Simulation summary

CsVF3 (space group P63/mmc) / r2SCAN+U / formation energy: -3.0 eV/atom